{"compound": "monoclinic HfO2", "space_group": "P21/c", "system": "Sn on Hf's site next to interstitial Li", "method": "HSE06", "remark": "shallow levels aren't counted", "highest charge state in which the defect is stable [e]": 1, "min. stable charge state [e]": -1}
{"compound": "monoclinic zirconia", "space_group": "P21/c", "system": "Ge-Ta pair (Ge_Zr–Ta_Zr)", "method": "HSE06", "remark": "shallow levels aren't counted", "highest charge state in which the defect is stable [e]": 2}
{"compound": "beta-silicon carbide", "system": "O-P pair (O_C–P_Si)", "method": "HSE06", "remark": "shallow levels aren't counted", "highest charge state in which the defect is stable [e]": 3, "min. stable charge state [e]": 1}
{"compound": "gallium nitride", "system": "F-P pair (F_N–P_N)", "method": "HSE06", "remark": "shallow levels aren't counted", "highest charge state in which the defect is stable [e]": 2, "min. stable charge state [e]": 0}
{"compound": "α-alumina", "system": "F-F pair (F_O–F_O)", "method": "HSE06", "remark": "shallow levels aren't counted", "highest charge state in which the defect is stable [e]": 2, "min. stable charge state [e]": -2}
{"compound": "silicon", "system": "Al-Al pair (Al_Si–Al_Si)", "method": "HSE06", "remark": "shallow levels aren't counted", "highest charge state in which the defect is stable [e]": 0, "min. stable charge state [e]": -2}
{"compound": "beta-gallium oxide", "system": "Ti-Zr pair (Ti_Ga–Zr_Ga)", "method": "HSE06", "remark": "shallow levels aren't counted", "highest charge state in which the defect is stable [e]": 2, "min. stable charge state [e]": 1}